Calculated properties

Task: estimate the rev-vdW-DF2 result for the band of the umbrella of SiH3 bonded to Si (one mode per cell) at the reacting site after the step SiH4(g) → SiH3* + H* (at the two atoms of one dimer (bare Si and bare Si)) on clean Si0.75Ge0.25(001)-2×1 (2.4 nm² cell) (remark: the product may have lower forms).
Answer: harmonic frequency ω 828 cm⁻¹

Q: What does PBEsol give for polar orthorhombic (Pca21) ZrO2 with Ga on 6.25% of the cation sites and compensating vacancies on 1.56% of the O sites (stress-free, one quasi-random Zr30Ga2O63 cell) (remark: not checked against measurements)?
A: The a-axis length is 5.247 angstrom, the b lattice parameter is 5.041 angstrom and the c is 5.067 angstrom.

Q: What does r2SCAN+rVV10 give for AlN (wurtzite), Gd content 33.3% of cation sites ((0001) layer biaxially strained by 0%, one Al32Gd16N48 quasirandom cell, no configurational averaging)?
A: The effective coordination number (ECN) of Al is 3.9, the mean bond length around Al is 1.924 angstrom, the effective coordination number (ECN) of Gd is 4.0, the mean bond length around Gd is 2.259 angstrom, the effective coordination number (ECN) of N is 3.3 and the mean bond length around N is 1.966 angstrom.

Q: What does CCSD(T)//ωB97X-D3(BJ) give for the gas-phase dissociative ionization e⁻ + BMe3(PH3) → BMe3⁺ + PH3 + 2 e⁻ (remark: not checked against measurements)?
A: The thermochemical threshold at 0 K is 10.01 eV.

Q: What does r2SCAN+rVV10 give for octafluorocyclobutane adsorbed on bare NiSi(010), in the setting Pnma, whose b is the shortest axis (molecularly adsorbed at 0.89 per nm²) (remark: the thin slab distorts; the surface is metastable, as it has a lower form; at best metastable, as a reacted form is lower in r2SCAN+rVV10)?
A: The minimum non-bonding separation of adsorbate F from surface Ni is 3.19 angstrom and the largest C-F bond length change, adsorbed minus free molecule is 0.010 angstrom.

Q: What does r2SCAN give for a Zn atom (bonded to 4 O; to 5 O without the defect; 3.73 Å from the defect) at interstitial H (charge +1; as a hydroxyl; nearest metals Ga at 2.3 Å, In at 2.7 Å, In at 2.8 Å, Ga at 2.8 Å and In at 3.0 Å) in non-crystalline InGaZnO4 (remark: such values missed their lab check; a learned potential made the glass)?
A: The electric quadrupole interaction constant C_Q(⁶⁷Zn) is -29.6 MHz and the quadrupolar asymmetry parameter ηQ is 0.83.

Task: estimate the r2SCAN+SOC result for alpha-ThSi2-type LaGe2 (r²SCAN geometry).
Answer: areal ballistic conductance for transport normal to the (001) plane 0.404 ×10¹⁵ S/m², areal ballistic conductance for transport normal to the (100) plane 0.341 ×10¹⁵ S/m², areal ballistic conductance for transport normal to the (110) plane 0.370 ×10¹⁵ S/m², areal ballistic conductance for transport normal to the (101) plane 0.353 ×10¹⁵ S/m² and areal ballistic conductance for transport normal to the (111) plane 0.375 ×10¹⁵ S/m²

Q: What does B2GP-PLYP-D3(BJ)//ωB97X-D3(BJ) give for the gas-phase dissociative ionization e⁻ + AlCl2(OMe) → AlCl2⁺ + OCH3 + 2 e⁻ (remark: not checked against measurements)?
A: The thermochemical threshold at 0 K is 12.66 eV.